Computed values

We ran r2SCAN on Hf2Ta3Ge4 in P21/c and found that its resistivity times mean free path along worst axis is 24.7 ×10⁻¹⁶ Ω m². When YPt2Ge2 in #129 is calculated with r2SCAN, the resistivity times mean free path along worst axis is 25.6 ×10⁻¹⁶ Ω m². When Nb12In3Si in #47 is calculated with r2SCAN, the resistivity times mean free path along worst axis is 13.9 ×10⁻¹⁶ Ω m². We ran r2SCAN on RhGa2 in #63 and found that its resistivity times mean free path along worst axis is 35.3 ×10⁻¹⁶ Ω m². When Y3MgZn2 in #123 is calculated with r2SCAN, the resistivity times mean free path along worst axis is 21.2 ×10⁻¹⁶ Ω m² and the spin polarisation of current is 5 %. We ran r2SCAN on ZrTi2Se4 in #12 and found that its resistivity times mean free path along worst axis is 122 ×10⁻¹⁶ Ω m² and its spin polarisation of current is 46 %. We ran r2SCAN on Nb4Ru5In in #123 and found that its resistivity times mean free path along worst axis is 70.4 ×10⁻¹⁶ Ω m² and its spin polarisation of current is 11 %. We ran r2SCAN on Sc3Pt4Zn4 in #71 and found that its resistivity times mean free path along worst axis is 24.1 ×10⁻¹⁶ Ω m². When DyNiGe2 in #71 is calculated with r2SCAN, the resistivity times mean free path along worst axis is 29.1 ×10⁻¹⁶ Ω m². We ran r2SCAN on Rh4Zn5Ge in #12 and found that its resistivity times mean free path along worst axis is 25.7 ×10⁻¹⁶ Ω m². When Cu5Si in P4/mmm is calculated with r2SCAN, the resistivity times mean free path along worst axis is 12.0 ×10⁻¹⁶ Ω m². When Hf4ZnAlC2 in #187 is calculated with r2SCAN, the resistivity times mean free path along worst axis is 61.7 ×10⁻¹⁶ Ω m². When Na4Ag in I41/a is calculated with r2SCAN, the resistivity times mean free path along worst axis is 22.1 ×10⁻¹⁶ Ω m². When LiBaPd2Ge2 in P-3m1 is calculated with r2SCAN, the resistivity times mean free path along worst axis is 30.7 ×10⁻¹⁶ Ω m². We ran r2SCAN on Rh3In3Sn in #166 and found that its resistivity times mean free path along worst axis is 15.4 ×10⁻¹⁶ Ω m². We ran r2SCAN on BaCaCu2Si2 in #164 and found that its resistivity times mean free path along worst axis is 30.0 ×10⁻¹⁶ Ω m². When Mg4Pt4Si3 in #15 is calculated with r2SCAN, the resistivity times mean free path along worst axis is 49.2 ×10⁻¹⁶ Ω m². We ran r2SCAN on Ag4Au4Ga in I4/mmm and found that its resistivity times mean free path along worst axis is 12.2 ×10⁻¹⁶ Ω m². When CaLa3Ir2 in #72 is calculated with r2SCAN, the resistivity times mean free path along worst axis is 38.9 ×10⁻¹⁶ Ω m². We ran r2SCAN on Ti4Nb3Bi in #123 and found that its resistivity times mean free path along worst axis is 23.0 ×10⁻¹⁶ Ω m². We ran r2SCAN on Mn2RhIr6 in C2/m and found that its resistivity times mean free path along worst axis is 15.1 ×10⁻¹⁶ Ω m². When Sr2PdZn3 in Pmm2 is calculated with r2SCAN, the resistivity times mean free path along worst axis is 18.3 ×10⁻¹⁶ Ω m². When La2AgSi in #38 is calculated with r2SCAN, the resistivity times mean free path along worst axis is 47.3 ×10⁻¹⁶ Ω m² and the spin polarisation of current is 13 %. When HfCrGe in #189 is calculated with r2SCAN, the resistivity times mean free path along worst axis is 72.8 ×10⁻¹⁶ Ω m² and the spin polarisation of current is 20 %.